Computed values

| compound | space group | expt. | method | result |
|---|---|---|---|---|
| hcp Fe | P63/mmc | Fe (Im-3m): plasma energy = 4.1 eV | r2SCAN | intraband plasma frequency 6.87 eV; rms band velocity at the Fermi level 4.65 ×10⁵ m/s; electrical resistivity times electron MFP 6.38 ×10⁻¹⁶ Ω m²; minimum plasma frequency 6.86 eV; plasma frequency along the direction where it is highest 6.90 eV; ρ0λ along the best axis 5.39 ×10⁻¹⁶ Ω m² |
| Zr3NiIr2ZnGa2 | Amm2 | - | r2SCAN | Vzz(Ni) 3.58 ×10²¹ V/m²; (Vxx − Vyy)/Vzz at the Ni site 0.60; absolute value of the nuclear quadrupole coupling constant of nickel 14.0 MHz; highest pure quadrupole resonance frequency of nickel 7.42 MHz; Vzz(Zn) 1.97 ×10²¹ V/m²; (Vxx − Vyy)/Vzz at the Zn site 0.38 |
| NaEuAsS4 | Ama2 | - | r2SCAN | shear modulus 17.4 GPa; elastic modulus (E) 44.2 GPa; Poisson ratio (ν) 0.27; theoretical density 3.72 g/cm³; bulk modulus (K) 32.2 GPa; universal elastic anisotropy index 0.12 |
| Ca3Cu2Zn2Bi4 | P-3m1 | - | r2SCAN+rVV10 | ε″ (interband, 0.5 eV) 2.5; ε″ (interband, 0.75 eV) 1.7; ε″ (interband, 1 eV) 2.4; ε″ (interband, 1.25 eV) 4.1; ε″ (interband, 1.5 eV) 6.5; ε″ (interband, 2 eV) 26 |